DFT results

Calculations on the (100) surface of MgZn4S4Se [Imm2] (7.7 Å film) with HSEsol yield an ionization potential of 6.61 eV. Calculations on MgCd2S3 (100) [No. 36] (18.4 Å thick layer) with WC yield an ionization potential of 6.14 eV. Calculations on a 2D form of HgPF6Br [No. 1] (2L) with vdW-DF3-opt2 (remark: doubtful) yield an ionization potential of 10.21 eV. Calculations on the (100) surface of InAl5As6 [C2] (18.3 Å film) with EV93 yield an ionization potential of 5.02 eV. With WC, we obtain for a (010)-oriented film of MgCdHgS3 (t_film ≈ 8 Å, surface ∥ parent {100}_tet, Te replacing the outermost S) an ionization potential of 4.76 eV. Calculations on HgSb2 (110) [No. 141] (8.2 Å thick layer) with HSE06 yield an ionization potential of 4.49 eV. Calculations on a sheet of Ga2Se3 [C2/m] (1 layer) with LDA yield an ionization potential of 5.44 eV. Calculations on a (001)-oriented film of PbF3 (≈9 Å thick, F → Br substitution at the outermost F sites) with LDA yield an ionization potential of 7.66 eV. With HISS, we obtain for the (110) surface of RuNbO4 [I41md] (9.6 Å film) an ionization potential of 8.06 eV. With TASK, we obtain for Si2CGe (110) [No. 42] (4.9 Å thick layer) an ionization potential of 5.00 eV. With r2SCAN+D4, we obtain for a 2D form of ordered In0.5Ga0.5Se [No. 51] (2L) an ionization potential of 5.82 eV. Calculations on ordered Cd0.75Hg0.25Se (010) [No. 26] (14.9 Å thick layer) with HSE06 yield an ionization potential of 6.15 eV. Calculations on Br substituting for I in a sheet of AcPtI (25% Br) with HSE12 (remark: doubtful) yield an ionization potential of 4.95 eV. Calculations on ordered Mg0.25Zn0.75O (010) [No. 11] (7.5 Å thick layer) with r2SCAN yield an ionization potential of 4.94 eV. With r2SCAN, we obtain for the (100) surface of In2AlAsSb2 [I-4m2] (6.6 Å film) an ionization potential of 4.92 eV. With r2SCAN+rVV10, we obtain for the (110) surface of Hg2SSe [I-42d] (12.7 Å film) an ionization potential of 5.61 eV. With HSE06, we obtain for MnZn2N3 (100) [No. 36] (9.4 Å thick layer) (remark: not the ground state; doubtful: this k-mesh is coarse for a metal) an ionization potential of 5.34 eV. Calculations on ilmenite-type ZnSnO3 (0001) (14.0 Å thick layer) with LDA yield an ionization potential of 7.21 eV. Calculations on Pb2CdSnSe4 (11-20) [No. 160] (4.2 Å thick layer) with r2SCAN yield an ionization potential of 5.07 eV. Calculations on ordered GaP0.5As0.5 (010) [No. 11] (5.9 Å thick layer) with HSE12 yield an ionization potential of 5.38 eV. Calculations on the (110) surface of Rb2AgRhCl6 [Fm-3m] (14.0 Å film) with r2SCAN yield an ionization potential of 6.23 eV. With LDA, we obtain for the (010) surface of ScBiSe3 [P21/m] (7.9 Å film) an ionization potential of 5.72 eV. With r2SCAN, we obtain for the (100) surface of stishovite (SiO2) [P42/mnm] (8.4 Å film) an ionization potential of 9.10 eV. In experiments on SiO2 (amorphous), the ionisation energy is 9.4 eV. With HSE06, we obtain for MgC2 (110) [No. 136] (5.5 Å thick layer) an ionization potential of 7.21 eV. With LDA, we obtain for a neutral vacant Mn site (VMn) in a sheet of TiMn2S6 (27 atoms per supercell) an ionization potential of 5.75 eV. Calculations on Sn-site Pb (PbSn) (next to 4 S and 2 Se) in a sheet of HfSn2S3Se3 (doped with 10% lead) with r2SCAN yield an ionization potential of 6.36 eV. With PBEsol, we obtain for the (010) surface of Cs2AuCuSe2 [C2/m] (10.8 Å film) an ionization potential of 2.08 eV. With HSE06, we obtain for NaBC (11-20) [No. 194] (4.2 Å thick layer) an ionization potential of 3.46 eV. With r2SCAN, we obtain for Cs3IrH6 (110) [No. 225] (12.7 Å thick layer) an ionization potential of 3.18 eV. Calculations on V2Ti2O7 (010) [No. 12] (12.8 Å thick layer) with HSE06 yield an ionization potential of 5.66 eV. Calculations on a 2D form of MgSn4ZnO6 [No. 8] (1-layer) with r2SCAN+D3(BJ) (remark: doubtful) yield an ionization potential of 5.33 eV. With r2SCAN, we obtain for PbO2 (100) [No. 62] (16.3 Å thick layer) an ionization potential of 7.16 eV.